First-principles data

At the HSE06 level, ordered CdS0.5Se0.5 (R3m, #160) (+3% (0001) biaxial strain) shows a calculated minimum direct band gap of 1.575 eV.

According to LDA, BaCaScTaO6 (F-43m, #216) has a V/N of 13.0 A^3/atom.

According to HSE06, Al2Ga2P2BiSb (Pmm2, #25) has a lowest zone-center optical phonon frequency (negative if imaginary) of 53.84 1/cm.

According to PBEsol, BaNiSO (Cmcm, #63) has a V/N of 17.7 A^3/atom.

At the PBEsol level, Cs2NaGaH6 (Fm-3m, #225) shows a V/N of 15.1 A^3/atom.

According to GW (G0W0@PBE), L10 AuCu (P4/mmm, #123) (uniaxial strain ε = -2.4% along [001]) (remark: doubtful) has a ⟨vF⟩ of 10.70 10⁵ m/s.

According to LDA, Ge3Se4O2 (P1, #1) has an electron band mass of 0.33 m0.

According to optB88-vdW, Ti2Si (P-62m, #189) has a density of states within about 0.2 eV of the Fermi energy of 0.626 states/eV per atom.